Simulation summary

When Bi2OS2 [P4/nmm] is calculated with rev-vdW-DF2, the calculated isolated monolayer bandgap is 0.97 eV.

We ran r2SCAN+rVV10 on Sn5K3Cl3F10 [Cmcm] and found that its calculated isolated monolayer bandgap is 3.66 eV.

We ran r2SCAN+rVV10 on TlF [P4/nmm] and found that its calculated isolated monolayer bandgap is 3.99 eV.

We ran r2SCAN+rVV10 on BeGeF4 [P21] and found that its calculated isolated monolayer bandgap is 5.35 eV.